Simulation summary

Q: What does PBE give for CsKPtCl3Br3 (R3m, No. 160)?
A: The electron band mass is 0.75 m₀.

Task: estimate the PBE+D3(BJ) result for W2Mo2Se7Te (P3m1, No. 156) ((0001) biaxial strain, ε = -3%).
Answer: atomic volume 19.4 A^3/atom

Q: What does r2SCAN give for Pb3Ge5 (Pm, No. 6)?
A: The atomic volume is 29.7 A^3/atom.

Task: estimate the HSE06@PBE result for SeO2 (Pmc21, No. 26).
Answer: theoretical minimum vertical band gap 5.199 eV

Q: What does r2SCAN give for γ′-TiNi3 (remark: doubtful)?
A: The D(E) averaged from about 0.2 eV below to about 0.2 eV above E_F is 0.188 states/eV per atom.

Task: estimate the MACE-MPA-0 (machine-learned potential) result for AlNO4 (P21).
Answer: formation energy from the elements -1.12 eV per atom

Q: What does PET-MAD-S 1.6 (machine-learned potential) give for ordered Ge0.25Si0.75O2 (P-4, No. 81) ((001) biaxial strain, ε = +0.5%)?
A: The atomic volume is 15.2 A^3/atom.

Q: What does HSE06@PBE give for ZnPbO2 (P4mm, No. 99) (ε_[110] = +0.8%, uniaxial)?
A: The theoretical minimum vertical band gap is 3.047 eV.

Q: What does PBEsol give for ordered Sr0.5Ca0.5O (P-6m2, No. 187) (ε_[1-100] = -1%, uniaxial)?
A: The atomic volume is 15.0 A^3/atom.

Task: estimate the RPBE result for AgAl5S8 (F-43m).
Answer: formation energy from the elements -1.00 eV per atom

Q: What does MACE-MPA-0 (machine-learned potential) give for Sr2LaNbO6 (Amm2, No. 38)?
A: The lowest optical phonon frequency at Γ (imaginary shown as negative) is -86.37 cm-1.

Q: What does PBEsol give for BiSc3O6 (R3, No. 146)?
A: The electron band mass is 1.33 m₀.

Task: estimate the GLLB-SC result for ordered GeS0.25Se0.75 (Pm, No. 6) (ε_[001] = -1%, uniaxial) (remark: doubtful).
Answer: hole conductivity effective mass (directional harmonic mean) 0.492 m₀

Task: estimate the LDA result for Pt3PdFe3 (R3, No. 146) (at the lattice parameters of Co3PdFe3).
Answer: D(E) averaged from about 0.2 eV below to about 0.2 eV above E_F 1.564 states/eV per atom, degree of spin polarisation around E_F 17.31 % and largest atomic spin magnetic moment 1.767 μ_B

Task: estimate the CHGNet 0.3.0+D3(BJ) (machine-learned potential) result for Li5HfP3 (C2/c) (-2.4% biaxial strain in the (001) plane).
Answer: elastic strain energy 4.068 meV/atom and average in-plane stress (σ_xx + σ_yy)/2 (tensile > 0) -1.686 GPa

Q: What does PET-OMat-S (machine-learned potential) give for RuIrSi4 (P4/mmm, No. 123) (remark: without LO-TO splitting)?
A: The ω_max(Γ) is 351 cm-1.